First-principles data

At the r2SCAN meta-GGA level, SrSiF<sub>6</sub> (strontium hexafluorosilicate) in R-3m, no. 166 shows a ρ of 4.10 g cm⁻³, a decomposition energy (negative if stable) of -106 meV per atom and a cohesive energy (E<sub>coh</sub>) of 5.28 eV/atom.
According to r2SCAN meta-GGA, MnCo5Al4 in P4/mmm has a ρ of 6.67 g cm⁻³, a decomposition energy (negative if stable) of 16 meV per atom, a cohesive energy (E<sub>coh</sub>) of 4.57 eV/atom and a density of states at the Fermi level of 0.26 per eV per atom.
At the r2SCAN meta-GGA level, cadmium tin phosphide chalcopyrite shows a ρ of 4.77 g cm⁻³ and a cohesive energy (E<sub>coh</sub>) of 2.95 eV/atom. As measured, it has a density of 4.853 g/cm³ (chalcopyrite, X-ray).
According to r2SCAN meta-GGA, Ba<sub>4</sub>AlSi<sub>3</sub> in Pmm2, no. 25 has a ρ of 4.13 g cm⁻³, a decomposition energy (negative if stable) of 26 meV per atom, a cohesive energy (E<sub>coh</sub>) of 3.68 eV/atom and a density of states at the Fermi level of 0.31 per eV per atom.
At the r2SCAN meta-GGA level, Ag<sub>24</sub>Mg<sub>7</sub>SnF<sub>48</sub> in P-1, no. 2 shows a ρ of 5.88 g cm⁻³, a decomposition energy (negative if stable) of 33 meV per atom, a cohesive energy (E<sub>coh</sub>) of 3.56 eV/atom and a density of states at the Fermi level of 0.36 per eV per atom.
At the r2SCAN meta-GGA level, BaZn<sub>2</sub>Si<sub>2</sub>O<sub>7</sub> in Cmcm, no. 63 shows a ρ of 4.31 g cm⁻³, a decomposition energy (negative if stable) of -3 meV per atom and a cohesive energy (E<sub>coh</sub>) of 5.53 eV/atom.
At the r²SCAN+rVV10 level, ZrGe in Pnma shows a ρ of 7.30 g cm⁻³, a decomposition energy (negative if stable) of -29 meV per atom, a cohesive energy (E<sub>coh</sub>) of 5.93 eV/atom and a density of states at the Fermi level of 0.17 per eV per atom.
At the vdW-DF-cx level, HfTa<sub>2</sub>Te<sub>6</sub> in C2/m, no. 12 shows a ρ of 9.01 g cm⁻³, a decomposition energy (negative if stable) of 42 meV per atom and a density of states at the Fermi level of 0.61 per eV per atom.
At the r2SCAN meta-GGA level, Zr<sub>8</sub>C<sub>3</sub>N<sub>4</sub> in C2/m, no. 12 shows a ρ of 6.82 g cm⁻³, a decomposition energy (negative if stable) of 24 meV per atom, a cohesive energy (E<sub>coh</sub>) of 7.32 eV/atom and a density of states at the Fermi level of 0.18 per eV per atom.
According to r2SCAN meta-GGA, Tb<sub>2</sub>PtZn in Fm-3m, no. 225 has a ρ of 11.06 g cm⁻³, a decomposition energy (negative if stable) of 45 meV per atom and a density of states at the Fermi level of 0.43 per eV per atom.
According to r²SCAN+rVV10, CsLuZnS<sub>3</sub> in Cmcm, no. 63 has a ρ of 5.03 g cm⁻³, a decomposition energy (negative if stable) of -24 meV per atom and a cohesive energy (E<sub>coh</sub>) of 4.48 eV/atom.
According to HSE06 hybrid DFT, Y27SbN26 in Fm-3m has a ρ of 5.89 g cm⁻³ and a decomposition energy (negative if stable) of 102 meV per atom.
At the r2SCAN meta-GGA level, Ag2CuAsS4 in I-4 shows a ρ of 4.77 g cm⁻³, a decomposition energy (negative if stable) of 13 meV per atom and a cohesive energy (E<sub>coh</sub>) of 3.23 eV/atom.
At the r2SCAN meta-GGA level, NiBeP in Pnma, no. 62 (spin-unpolarized) shows a ρ of 4.92 g cm⁻³, a cohesive energy (E<sub>coh</sub>) of 4.24 eV/atom and a density of states at the Fermi level of 0.41 per eV per atom.
According to r2SCAN meta-GGA, La<sub>12</sub>Ni<sub>6</sub>Ge in Im-3, no. 204 has a ρ of 6.65 g cm⁻³, a decomposition energy (negative if stable) of 26 meV per atom, a cohesive energy (E<sub>coh</sub>) of 4.44 eV/atom and a density of states at the Fermi level of 1.06 per eV per atom.
At the r²SCAN+rVV10 level, trirutile lithium hexafluorogermanate shows a ρ of 3.73 g cm⁻³, a decomposition energy (negative if stable) of -78 meV per atom and a cohesive energy (E<sub>coh</sub>) of 4.41 eV/atom.
According to r2SCAN meta-GGA, PtCu<sub>3</sub> in C2/m, no. 12 has a ρ of 12.73 g cm⁻³, a cohesive energy (E<sub>coh</sub>) of 4.46 eV/atom and a density of states at the Fermi level of 0.332 per eV per atom.
According to r2SCAN meta-GGA, Nd<sub>3</sub>IrSi<sub>2</sub> in Pnma, no. 62 has a ρ of 7.62 g cm⁻³, a decomposition energy (negative if stable) of 19 meV per atom and a density of states at the Fermi level of 0.60 per eV per atom.
According to r2SCAN meta-GGA, Dy<sub>2</sub>Rh<sub>3</sub>Si in R-3m, no. 166 has a ρ of 10.75 g cm⁻³, a decomposition energy (negative if stable) of 7 meV per atom and a density of states at the Fermi level of 0.48 per eV per atom.
According to r2SCAN meta-GGA, Mg<sub>2</sub>Cu<sub>3</sub>Zn in P6<sub>3</sub>/mmc, no. 194 has a ρ of 5.86 g cm⁻³, a decomposition energy (negative if stable) of -3 meV per atom, a cohesive energy (E<sub>coh</sub>) of 2.94 eV/atom and a density of states at the Fermi level of 0.34 per eV per atom.
At the r2SCAN meta-GGA level, Sr<sub>3</sub>Ni<sub>2</sub>In<sub>3</sub> in C2/m, no. 12 shows a ρ of 5.54 g cm⁻³, a decomposition energy (negative if stable) of 42 meV per atom, a cohesive energy (E<sub>coh</sub>) of 3.11 eV/atom and a density of states at the Fermi level of 0.48 per eV per atom.
According to r²SCAN+rVV10, monoclinic InGaO3 in C2/m has a ρ of 6.32 g cm⁻³, a decomposition energy (negative if stable) of 10 meV per atom and a cohesive energy (E<sub>coh</sub>) of 4.87 eV/atom.
At the r2SCAN meta-GGA level, ScZr4N in C2/c shows a ρ of 5.77 g cm⁻³, a decomposition energy (negative if stable) of 64 meV per atom, a cohesive energy (E<sub>coh</sub>) of 5.93 eV/atom and a density of states at the Fermi level of 0.96 per eV per atom.
According to r²SCAN+rVV10, CrB<sub>11</sub>S<sub>12</sub>O<sub>54</sub> in P1, no. 1 has a ρ of 2.83 g cm⁻³, a decomposition energy (negative if stable) of 31 meV per atom and a cohesive energy (E<sub>coh</sub>) of 5.14 eV/atom.